Calculated properties

C1 Co1 Fe2 Ga1 (#10), S_C, 1 out of 6 by r2SCAN+rVV10 (remark: doubtful: it includes the strain energy of another functional's geometry) → substitution energy E_sub 0.4 eV
Pd13 Si2 (#2), Bi_Si, 1 out of 4 by vdW-DF-cx (remark: doubtful: it includes the strain energy of another functional's geometry) → substitution energy E_sub 1.9 eV